Computed values

compound	symmetry	system	method	remark	result
ZrAl3	I4/mmm	cleavage on the (101) plane, D023 structure, with a stepped cut in a cell of 8.00 × 9.06 Å at 77°	r2SCAN	not checked against measurements	relaxed work of separation (both faces together, for the lowest structure found in r2SCAN) 3.60 J/m²
amorphous Ga-Zn oxide (Ga:Zn = 1:1)	-	O atom (neighbours Ga at 1.81 Å (which has 4 O), Zn at 1.91 Å (4 O), Zn at 1.96 Å (4 O); 2.28 Å from the defect) at an O vacancy (charge +2; the missing O was bonded to 2 Ga and 1 Zn; nearest metals Ga at 2.0 Å, Ga at 2.1 Å, Zn at 2.1 Å, Ga at 2.2 Å and Ga at 3.2 Å)	HSE06 on r2SCAN geometries	such values missed their lab check; a learned potential made the glass; includes a lasting rearrangement of the glass; the sign means little, as η is near 1	quadrupole coupling C_Q of ¹⁷O 5.02 MHz; field-gradient asymmetry η 0.90
reactant complex of the gas-phase ligand exchange AlHCl2 + AlH3 → AlH2Cl + AlH2Cl	-	S = 0	ωB97X-D3(BJ)	-	Al-Cl distance (bond that the reaction breaks) 2.08 Å; Al-Cl Mayer bond order (bond that the reaction breaks) 1.22; Al-H distance (bond that the reaction breaks) 1.75 Å; Al-H Mayer bond order (bond that the reaction breaks) 0.45; Al-H distance (bond that the reaction forms) 1.71 Å; Al-H Mayer bond order (bond that the reaction forms) 0.50
GaSb (gallium(III) antimonide)	F-43m, No. 216	Mg_Ga at the Sb core of the 30° Shockley partial dislocation, Burgers vector 1/6⟨112⟩, line along ⟨110⟩, glide plane (111), core structure: glide set, with its core atoms paired along the line, one defect per 17.3 Å of line	r2SCAN	this method missed its lab check in Si; includes the potential of a charged line, which depends on the cell	binding energy to the dislocation (positive if they attract, Fermi level 0.09 eV above the valence band) 0.46 eV; binding energy to the dislocation (positive if they attract, Fermi level 0.36 eV above the valence band) 0.46 eV
o-hafnium(IV) oxide	Pca2_1, No. 29	complex of tantalum on the hafnium site and carbon on the oxygen site, charge state 0, total spin 1/2, O site with CN = 3 (avg. O–Hf 2.10 Å), point group ≈ C1	r2SCAN on HSE06 geometries	this charge is never the stable one; the electron may be partly the host's own	net spin on all the C atoms 0.67 electrons; net spin on all the Hf atoms 0.02 electrons; net spin on all the O atoms 0.24 electrons; net spin on all the Ta atoms 0.07 electrons
BP (F-43m) with 6.25% of the B atoms replaced by Si (2.7×10²¹ cm⁻³)	-	periodic dopants in the neutral charge state, lattice vectors of the r2SCAN-relaxed undoped host, spin-orbit effects omitted	r2SCAN	not checked against measurements	band velocity relative to the undoped band's (corrected for the array's band folding, at the Fermi surface) 0.99; spectral weight kept by the unfolded band (at the Fermi surface) 97 %; share of the band on Si (at the Fermi surface) 5.6 %; share of the band on the replaced atom before doping (at the Fermi surface) 2.4 %
bixbyite In2O3	Ia-3	N on O's site next to interstitial H, net spin 1 μB at charge +3 and 0 μB at charge +2, in a metastable form at charge +2	r2SCAN + one-dimensional multiphonon theory with HSE06 coupling	it has rearranged away from the named sites; one charge is never the lowest (negative U); the pair isn't bound at some charges; other routes probably dominate; such values missed their lab check badly, and real capture can be far faster	direct multiphonon capture cross-section at 300 K (electron capture at charge +3) 7.2e-15 cm²
reaction Ru(Cp)* + H* → Ru* + CpH* on Al-terminated RuAl(100)	-	-	RPBE//rev-vdW-DF2	the saddle is only one stage's, and another may be higher; DFT didn't follow the whole path; the saddle is mainly another motion than the bond's breaking	activation barrier from the separately adsorbed reactants 2.61 eV
vacant O site near the interface of the Hf0.5Zr0.5O2/SiO2 stack on the (001) face of Si	-	2.7 Å into the amorphous Hf0.5Zr0.5O2 from interface 2, the first interface of SiO2 with Hf0.5Zr0.5O2, at a site bonded to 1 Hf + 2 Zr	HSE06	one site in one model; includes a wider rearrangement of the stack; not converged with the cell's size; a lower structure may be missing; this method missed its lab check	transition level above valence band of Si (+2/0) 0.96 eV; transition level below conduction band of Si (+2/0) 0.16 eV; transition level above valence band of amorphous SiO2 (+2/0) 4.44 eV; transition level below conduction band of amorphous SiO2 (+2/0) 3.03 eV; transition level above valence band of amorphous Hf0.5Zr0.5O2 (+2/0) 4.11 eV; transition level below conduction band of amorphous Hf0.5Zr0.5O2 (+2/0) 1.20 eV
pristine (110) facet of rutile-type TiO2	-	F atom (bonded to 3 Ti of the surface) of reacted MoF6 (split into F4MoO (with O from the slab, on O and Ti) and 2 × F (on Ti)), adsorption density 0.87 nm⁻²	PBEsol ΔSCF on r2SCAN+rVV10 geometries	not checked against measurements; other products may be lower	core-level F 1s binding-energy shift (relative to F bonded to Mo in gaseous MoF6) -1.88 eV
bare Au(111)	-	ordered monolayer of the carboxylic acid C13H23F3O2 (R-COOH → RCOO* + ½ H2, R = 12,12,12-trifluorododecyl), 3.43 molecules per nm², 1 per cell	optB88-vdW on rev-vdW-DF2 geometries	not checked against measurements; noisy by about 0.05 eV; without the herringbone reconstruction	work function of the uncoated surface 5.48 eV
In-Ga-Zn oxide (amorphous, 3:2:1 metal atomic ratio)	-	Ga atom (with a share of the trapped electrons; neighbours O at 1.85, 1.90 and 1.91 Å; nearest metal Ga at 2.38 Å; 1.56 Å from the defect) at an O vacancy holding one H (charge -1; as H on metal; the missing O was bonded to 2 In and 2 Ga; nearest metals Ga at 1.6 Å, Ga at 1.7 Å, In at 2.5 Å, In at 2.9 Å and In at 3.5 Å)	HSE06 on r2SCAN geometries	such values missed their lab check; a learned potential made the glass; metals trap two of the electrons, and in HSE06 such forms are almost never as stable as charge +1; includes a lasting rearrangement of the glass	quadrupole coupling C_Q of ⁷¹Ga 21.8 MHz; field-gradient asymmetry η 0.56